According to r2SCAN with HSE06 band edges, SiGe(100) contacted by Hf has an electron barrier height of 0.254 eV and a hole barrier height of 0.781 eV.